With r2SCAN+rVV10, we obtain for 2D NbOFCl (NbOI2 prototype), F top / Cl bottom (coherent P → −P switching at fixed lattice parameters, s the all-atom path length) (remark: not checked against measurements) an energy relative to the starting structure at path length s = 0.05 Å of 1.7 meV per 8-atom cell, an energy relative to the starting structure at path length s = 0.11 Å of 6.0 meV per 8-atom cell, an energy relative to the starting structure at path length s = 0.15 Å of 4.0 meV per 8-atom cell, an energy relative to the starting structure at path length s = 0.18 Å of 1.5 meV per 8-atom cell and an energy relative to the starting structure at path length s = 0.21 Å of 0.9 meV per 8-atom cell.